First-principles data

Mg3Se2S (Cc)
functional: HSEsol
volume per atom: 24.6 Å^3/atom